Simulation summary

Calculations on MoNi5 (space group P-62m) with mBEEF yield an electronic density of states near the Fermi level (within about 0.2 eV) of 1.111 states/eV per atom.
With r2SCAN, we obtain for trigonal K₂SiH₆ a volume of 12.3 Å^3/atom.